DFT results

1. RuAl (Pm-3m), Fe on Ru's site at the top of the slip by [001] on (110): RPBE on r2SCAN geometries (remark: not checked against measurements; the reference site may not be converged; the straight path's top, though a path that relaxes sideways is lower) E_seg at the site nearest the fault plane, negative for binding 0.054 eV, E_seg at the most stable site near the fault, negative for binding -0.031 eV
2. the reaction Ru(C2H5)Cp(CO)2* → Ru(cyclo[CCHCHCHCH])(C2H5)(CO)2* + H* on Ru(10-15) precovered with 8.9 NH per nm², 1.69 nm² cell: r2SCAN+rVV10//rev-vdW-DF2 (remark: the same calculation in rev-vdW-DF2 missed its lab check on clean surfaces' barriers; it binds differently on the clean surface) ΔΔE_TS (covered − clean, each vs. gas phase) 2.73 eV
3. W(110) (clean surface), ordered monolayer of the thiol C12H10S (R-SH → RS* + ½ H2, R = biphenyl-4-yl), surface density 3.54 molecules per nm², 1 in each cell: rev-vdW-DF2 (remark: this kind of calculation missed its lab check) SAM thickness (uncoated surface's top atom to molecules' top atom, H atoms excluded) 8.3 angstrom
4. AlEt3 adsorbed on dried amorphous SiO2, with strained, exposed Si and 1.4 free OH per nm², non-dissociative adsorption, θ = 0.69 nm⁻²: r2SCAN+rVV10 (remark: one small patch, and a learned potential made the glass; the surface is metastable, as it has a lower form; at best metastable, as a reacted form is lower in r2SCAN+rVV10) net QTAIM charge of the adsorbate 0.04 e, adsorption-induced vacuum level shift 0.27 eV
5. gaseous InBr3(OMe2), name: tribromo(dimethyl ether)indium: binary-encounter-Bethe (BEB) theory on Hartree-Fock orbitals with an ωB97M-V threshold (remark: not checked against measurements) electron collisional ionisation rate coefficient in a Maxwellian plasma with kT_e = 2 eV 6.5e-16 m³/s, electron collisional ionisation rate coefficient in a Maxwellian plasma with kT_e = 3 eV 5.3e-15 m³/s, electron collisional ionisation rate coefficient in a Maxwellian plasma with kT_e = 5 eV 3.4e-14 m³/s, electron collisional ionisation rate coefficient in a Maxwellian plasma with kT_e = 10 eV 1.7e-13 m³/s
6. wurtzite BeO, vacancy on the O sublattice, charge +2, defect conc. 1E20 cm-3, w/o free-carrier scattering: PBEsol (partly with r2SCAN force constants) + T-matrix and Boltzmann transport (remark: the same calculation in r2SCAN missed its lab check on dopants that give free carriers; the defect's scattering is probably a little low; a lower structure may have been missed; this charge state may not be the stable one) defect contribution to the mean phonon scattering rate at 3 THz 2.0 ns⁻¹, defect contribution to the mean phonon scattering rate at 4 THz 6.6 ns⁻¹, defect contribution to the mean phonon scattering rate at 6 THz 42 ns⁻¹, defect contribution to the mean phonon scattering rate at 8 THz 130 ns⁻¹, defect contribution to the mean phonon scattering rate at 12 THz 140 ns⁻¹, defect contribution to the mean phonon scattering rate at 16 THz 160 ns⁻¹
7. Sc–O bond cleavage in Sc(OH)F(H2O)-OSc(OH)2(H2O) (a cluster model of Sc2O3) by HF2⁻ in aqueous solution, 3 added explicit waters, c(etchant) = 1 mol/L, via initial addition of the new group to the metal: ωB97M-V/SMD//B3LYP-D4 (remark: this method missed its lab check; the change with temperature is unreliable; the metal has fewer neighbors than in many solids, so may react far more easily than its film; the metal may hold too few waters; ωB97M-V's barriers on metals are below measured ones; forms with a further bridge, which can be much lower, were left out) Gibbs free energy of activation ΔG‡ at 80 °C for the greatest climb from the reactants or any previously reached minimum 56.9 kJ/mol, log10(k_Eyring/s⁻¹) per bond at 80 °C with 1 mol/L etchant 4.4
8. aqueous Si(SiH3)3-H + HF2⁻ reaction (Si-H cleavage, Si cluster model), 3 additional explicit H₂O, etchant at 1 mol L⁻¹, associative reaction path: ωB97M-V/C-PCM//B3LYP-D4 (remark: this method missed its lab check) free energy of the pre-reaction complex with respect to the isolated reactants at 25 °C 35.3 kJ/mol, relative Gibbs free energy of TS1 (Si-F bond forming and 2 H transfers, 25 °C, separated reactants set to zero) 73.9 kJ/mol, ΔG of the adduct intermediate with respect to the separate reactants at 25 °C 65.0 kJ/mol, G_rel of the second TS (Si–H bond rupture with H transfer, 25 °C, zero at the isolated reactants) 92.3 kJ/mol, ΔGPC relative to isolated reactants (T = 25 °C) -28.6 kJ/mol
9. removal of O2 from gaseous CF3OO to leave CF3, parent molecule: trifluoromethylperoxyl radical: ωB97M-V//ωB97X-D3(BJ) (remark: not checked against measurements) energy required to break the bond at T = 0 K 1.72 eV
10. zinc-blende InP (F-43m), Si on In's site next to a vacancy of In, charge -2, Cs symmetry, local vibrational mode: the 6th highest of 6 found about its light atoms, in a phonon gap: r²SCAN (remark: its lab check passed, but had no case like this; further local modes may be missing) harmonic frequency 202 1/cm, wavenumber ν̃ in the harmonic approximation (Si-30 replacing Si-28 on the defect's Si site) 200 1/cm
11. reaction Rh(C2H4)2(Cp)* → Rh(cyclo[CCHCHCHCH])(C2H4)2* + H* on Rh(111) precovered with 3.8 NH per nm², surface cell area 1.57 nm²: harmonic transition-state theory on r2SCAN+rVV10//rev-vdW-DF2 (remark: the same calculation in rev-vdW-DF2 missed its lab check on clean surfaces' barriers; any barrier to entering the layer is left out; the slab's lower magnetic state isn't used; may be too fast, as any rise to the separated fragments isn't counted) log₁₀ of the reaction probability per gas-surface collision at 300 °C, without blocking by the layer 0.0
12. CH3CCH(ads) → CH2CCH(ads) + H(ads) on Si-terminated TaSi2(10-12): r2SCAN+rVV10//rev-vdW-DF2 (remark: not checked against measurements; the surface itself rearranges) reaction energy relative to isolated adsorbed species, without coadsorbate interactions 0.09 eV
13. alpha-Al2O3 (R-3c), Gd on Al's site, neutral, 1e20 defects/cm³, averaged over directions: r2SCAN + T-matrix and Boltzmann transport (remark: this method missed its lab check; may not be converged in the phonon mesh) lattice thermal conductivity κL at room temperature in the mass-only approximation for defect scattering 28.6 W m⁻¹ K⁻¹, LTC at room temperature with the defect modelled solely by changes in interatomic force constants 30.6 W m⁻¹ K⁻¹
14. aqueous [Pb(NO3)2(H2O)2], roughly pentagonal pyramidal, singlet, ligand bound by 4 O; ligand, in any protonation state: nitrate: ωB97M-V/SMD//B3LYP-D4 with no outer waters (remark: a structure keeps a stray imaginary mode) highest occupied orbital eigenvalue εH -10.376 eV, LUMO eigenvalue (state may have diffuse character) 0.521 eV, ΔG_solv (implicit solvent) -200.1 kJ/mol, molecular dipole moment 19.52 D
15. two-atom system of uncharged H and N in free space, lowest-lying state found, central collision (b = 0), energy in the centre-of-mass frame: scalar-relativistic LDA (remark: not checked against measurements) internuclear separation at closest approach for E = 1 eV 0.700 angstrom, internuclear separation at closest approach for E = 3 eV 0.660 angstrom, internuclear separation at closest approach for E = 10 eV 0.571 angstrom, internuclear separation at closest approach for E = 30 eV 0.4482 angstrom, internuclear separation at closest approach for E = 100 eV 0.2925 angstrom, internuclear separation at closest approach for E = 300 eV 0.1624 angstrom
16. reaction SiCH3* → CH3* + Si* on Si-terminated tetragonal MoSi2(112): harmonic transition-state theory on r2SCAN+rVV10//rev-vdW-DF2 (remark: the same calculation in rev-vdW-DF2 missed its lab check on barriers; the surface itself rearranges) log10 of the forward rate coefficient in s⁻¹ at 200 °C 1.1, log10 of the forward rate coefficient in s⁻¹ at 300 °C 3.1, log10 of the forward rate coefficient in s⁻¹ at 400 °C 4.6